First-principles data

Crystal & Space group & System & Method & Result \\
\hline
ordered Ge₀.₅Si₀.₅O₂ & Cmmm, No. 65 & +1% equibiaxial strain in (001) & PET-OMat-S+D3(BJ) (machine-learned potential) & energy difference ΔE with respect to the unstrained lattice 2.202 meV/atom; mean biaxial stress (tension positive) 3.926 GPa \\
ordered Ga₀.₂Al₀.₈P & I4̄, No. 82 & - & HSE06@PBE & calculated lowest direct bandgap 2.812 eV \\